{"compound": "single N atom on β-phase Si₃N₄(0001) with surface densities of 6.0 nm⁻² OH and 6.0 nm⁻² NH", "system": "coverage 0.67 per nm²", "method": "r2SCAN+rVV10", "remark": "the surface is metastable, as it has a lower form; a bond of the surface opens", "surface deformation energy [eV]": 4.16, "adsorbate-surface interaction energy E_int at the adsorbed geometry [eV]": -5.46, "dispersion component of the adsorption energy from the nonlocal correlation functional [eV]": -0.11, "zero-point energy change upon adsorption (ΔZPE) [eV]": 0.12, "highest-frequency harmonic mode of the adsorbate [1/cm]": 1324}
{"compound": "V_OH defect (one H inside an O vacancy) in a-In-Ga-Zn-O with In:Ga:Zn = 5:1:6", "system": "charge -1, with H bonded to Zn at 1.67 Å, In at 1.84 Å, and 2.46 Å from the nearest O", "method": "r²SCAN", "remark": "a learned potential made the glass; this method's wavenumbers just missed their lab check", "highest hydrogen mode frequency, harmonic [1/cm]": 1725, "net charge on H by Bader partitioning [e]": -0.46}
{"compound": "amorphous In-Ga-Zn-O (In:Ga:Zn = 2:2:1)", "system": "Ga atom (bonded to 5 O; 2.74 Å from the defect) at interstitial H (charge -1; as H on metal; nearest metals Ga at 1.6 Å, In at 1.9 Å, Ga at 2.7 Å, Zn at 3.1 Å and Ga at 3.2 Å)", "method": "HSE06 on r2SCAN geometries", "remark": "such values missed their lab check; a learned potential made the glass; usually not the lowest form at this charge", "quadrupole interaction constant C_Q of the ⁷¹Ga nucleus [MHz]": -17.5}
{"compound": "the reaction SiCl2I2* → SiCl2I* + I* on Si-terminated IrSi(011) (axes b < a < c)", "method": "RPBE//rev-vdW-DF2", "remark": "not checked against measurements", "reaction energy with each species adsorbed separately [eV]": -1.61}
{"compound": "clean (0001) facet of Ru", "system": "(1,3-cyclohexadiene)(p-cymene)ruthenium adsorbed, 1.01 nm² cell, gas at 10 Pa", "method": "transition-state theory on optB88-vdW//r2SCAN+rVV10", "remark": "not checked against measurements; crowded by its periodic images; the adsorbed molecule has a nearly broken bond", "log10 θeq of the intact molecule at 250 °C, neglecting reactions": 0.0}
{"compound": "Si", "space_group": "Fd3̄m", "system": "Cu interstitial at the interstitial-type Frank partial dislocation, Burgers vector 1/3⟨111⟩, line along ⟨110⟩, fault plane (111), core structure: 5/7 ring, with every atom fourfold, one defect per 15.4 Å of line", "method": "r²SCAN", "remark": "this method missed its lab check", "defect–dislocation binding energy at EF = EV + 0.16 eV, positive for attraction [eV]": 0.60, "defect–dislocation binding energy at EF = EV + 0.42 eV, positive for attraction [eV]": 0.62}
{"compound": "SiO₂ with an amorphous structure", "system": "one N2 molecule", "method": "PBE0-D3(BJ) on r2SCAN+rVV10 geometries", "remark": "not checked against measurements; a learned potential made the glass", "solution energy E_sol at the lowest-energy site (gas-phase reference, negative = bound, median over 5 simulation cells) [eV]": -0.27}
{"compound": "Pb substituting for Sn in free-standing monolayer 1T-SnS₂", "method": "HSE", "remark": "the defect holds the carrier little better than the perfect sheet does; one charge is never the lowest in HSE06 (negative U); such values missed their lab check", "trap level Et − Ev (1+/0) [eV]": -0.13, "trap depth Ec − Et (1+/0) [eV]": 2.65, "vacuum-aligned ε(+1/0) [eV]": -7.57}
{"compound": "Si(CH3)3(OC(CH3)(CHC(CH3)(O))) adsorbed on Cu(111)", "method": "rev-vdW-DF2", "adsorption-induced change in zero-point energy [eV]": 0.02, "total net Bader charge summed over the adsorbate atoms [e]": -0.04, "change in work function due to adsorption of one adsorbate per 1.41 nm² [eV]": -1.19, "harmonic ν_max of the adsorbate [1/cm]": 3068}
{"compound": "adsorbate-free Si(001)-(2×1)", "system": "reaction PH3(g) → PH2* + H* (dissociative adsorption; PH2 goes to the Si atom and H to the Sb atom) at the two atoms of one dimer (bare Si and bare Sb), 2.36 nm² cell", "method": "RPBE//r2SCAN+rVV10", "remark": "r2SCAN+rVV10 missed its lab check on barriers", "apparent barrier referenced to separated reactants [eV]": 0.69, "activation energy for the back reaction [eV]": 0.78}
{"compound": "gaseous Pd(acac)2", "system": "name: bis(acetylacetonato)palladium", "method": "binary-encounter-Bethe (BEB) theory on Hartree-Fock orbitals with an ωB97M-V threshold", "remark": "not checked against measurements; Hartree-Fock's electronic state may differ from DFT's", "maximum total electron ionization cross section σ_max [Å²]": 31.9, "E(σ_max) for electron-impact ionization [eV]": 85}
{"compound": "Nb-site Zr at the (112̄0) 180° domain boundary in R3c LiNbO₃", "system": "the Y wall, charge -1, defect at (0.5, 0.5, 0.5) of the non-polar parent's rhombohedral cell, one defect per 82 Å² of wall", "method": "HSE06 on r2SCAN+rVV10 geometries", "remark": "not checked against measurements", "domain-wall motion barrier without the defect, for the same wall area [eV]": 0.219}